Computed values

Rb2Te3 (space group Immm)
functional: DFT-HSE06
theoretical lowest direct bandgap: 1.25 eV